Computed values

Compound, Case, Functional, Remark, Result
non-polar orthorhombic (Pbcn) HfO2 with Ti on 6.25% of the cation sites, "clamped to the polar phase's (111) plane at +1% biaxial strain, in its own lowest orientation, one quasi-random Hf30Ti2O64 cell", HSE06 on r2SCAN+rVV10 geometries, not checked against measurements, calculated electronic band gap (counting any defect levels) 5.2 eV
polar orthorhombic (Pca21) HfO2 with Ce on 9.38% of the cation sites, "stress-free, one quasi-random Hf29Ce3O64 cell, uniform polarization reversal with oxygen crossing the cation planes, through Pbcm", HSE06 on r2SCAN+rVV10 geometries, -, calculated electronic band gap (at the transition state) 3.8 eV
HfO₂ with the monoclinic P21/c structure and 6.25% cationic substitution by Te, "fully relaxed Hf₃₀Te₂O₆₄ supercell, one special quasi-random structure", hybrid DFT (HSE06), not checked against measurements, calculated electronic band gap (counting any defect levels) 4.8 eV
"antipolar orthorhombic (Pbca) ZrO2 with Ge on 12.5% of the cation sites, with the dopants filling adjacent cation planes in turn, normal to the polar phase's a axis", Zr₂₈Ge₄O₆₄ cell at its equilibrium lattice parameters, DFT (PBEsol), not checked against measurements, calculated electronic band gap (counting any defect levels) 2.9 eV
wurtzite GaN with Sc on 58.3% of the cation sites, "stress-free, one quasi-random Sc28Ga20N48 cell, uniform polarization reversal through the layered hexagonal structure", HSE06 on r2SCAN+rVV10 geometries, -, calculated electronic band gap (at the transition state) 2.5 eV
P42/nmc Hf₀.₅Zr₀.₅O₂ containing 1.56% uncompensated V_O per O site, "in-plane cell vectors of the polar phase's (001) plane scaled by -2% biaxial strain, own orientation of lowest energy, one special quasi-random Hf₁₆Zr₁₆O₆₃ cell", DFT (LDA), not checked against measurements, calculated electronic band gap (counting any defect levels) 1.2 eV
polar Pca2₁ ZrO₂ containing Y on 6.25% of cation sites together with compensating O-site vacancies on 1.56% of O sites, "in-plane cell vectors of the polar phase's (111) plane scaled by +1% biaxial strain, own orientation of lowest energy, one special quasi-random Zr₃₀Y₂O₆₃ cell", HSE06 on r2SCAN+rVV10 geometries, not checked against measurements, calculated electronic band gap (counting any defect levels) 4.9 eV
perovskite compound CaHfO₃, "(111) layer biaxially strained by +2%, P21/c space group", HSE06 on r2SCAN+rVV10 geometries, not checked against measurements, calculated electronic band gap 6.1 eV
zinc blende AlN with Yb on 8.33% of the cation sites, "stress-free, one quasi-random Al44Yb4N48 cell", DFT (PBEsol), the same calculation in HSE06 missed its lab check; 4f levels left out, calculated electronic band gap (counting any defect levels) 3.0 eV
a parallel bilayer of BN in Ab Bc stacking, "under a vertical pressure of 8 GPa, sites lettered from the bottom, anions in capitals", DFT (LDA), not checked against measurements, calculated electronic band gap 4.2 eV
"ZrO₂ (polar orthorhombic, Pca2_1) co-doped with Y on 6.25% and Ce on 3.12% of cation sites, with charge-compensating vacancies on 1.56% of the O sublattice", "zero external stress, single Zr₂₉Y₂CeO₆₃ SQS cell, concerted ferroelectric switching by O migration across the cation layers via Pbcm", HSE06 on r2SCAN+rVV10 geometries, -, calculated electronic band gap (at the transition state) 3.5 eV
"ZrO₂ (polar orthorhombic, Pca2_1) co-doped with Gd on 6.25% and Ge on 3.12% of cation sites, with charge-compensating vacancies on 1.56% of the O sublattice", "fully relaxed Zr₂₉Gd₂GeO₆₃ supercell, one special quasi-random structure", HSE06 on r2SCAN+rVV10 geometries, not checked against measurements; 4f levels left out, calculated electronic band gap (counting any defect levels) 5.2 eV
antipolar orthorhombic (Pbca) HfO2 with Pb on 3.12% of the cation sites and compensating vacancies on 1.56% of the O sites, "stress-free, one quasi-random Hf31PbO63 cell", HSE06 on r2SCAN+rVV10 geometries, not checked against measurements, calculated electronic band gap (counting any defect levels) 4.3 eV
cation-codoped polar orthorhombic HfO₂ containing La (6.25% of cation sites) and Mo (3.12% of cation sites), "fully relaxed Hf₂₉La₂MoO₆₄ supercell, one special quasi-random structure", hybrid DFT (HSE06), not checked against measurements, calculated electronic band gap (counting any defect levels) 3.5 eV
polar orthorhombic (Pca21) Hf0.5Zr0.5O2 with Si on 3.12% of the cation sites, "stress-free, one quasi-random Zr16Hf15SiO64 cell, lowest unconstrained path found for polarization reversal in 32 formula units", HSE06 on r2SCAN+rVV10 geometries, -, calculated electronic band gap (at the transition state) 5.8 eV
the 180° domain wall on (010) in polar orthorhombic (Pca21) HfO2, "with the tetragonal pattern reversed and the polar layers shifted by half a cell, strained across the polar axis by 0% along a and -3% along b", r2SCAN+rVV10, not checked against measurements, "calculated electronic band gap (of a single domain, on the supercell's k-mesh) 4.9 eV; calculated electronic band gap (with the walls, on the supercell's k-mesh) 4.1 eV; E_VBM − E_VBM(single domain) 0.59 eV; CBO relative to a single domain -0.26 eV"